Simulation summary

With HSE06+D3, we obtain for Ge2S3H2 (R-3) a calculated electronic band gap of 3.7 eV. Calculations on FeMn3B3C (Pm) (+0.8% biaxial strain in the (001) plane) with r2SCAN yield a calculated electronic band gap of 0.0 eV. Calculations on As4SnS8 (F-43m) (at 4.5 GPa) with r2SCAN yield a calculated electronic band gap of 1.0 eV. Calculations on Cu5Co (P2/m) with LDA yield a calculated electronic band gap of 0.0 eV.